Simulation summary

When rhombohedral Sb (space group R-3m, rhombohedral) (-2% biaxial strain in the (0001) plane) is calculated with SCAN (remark: doubtful), the electronic DOS in a window of about ±0.2 eV centered on the Fermi energy is 0.163 states/eV per atom.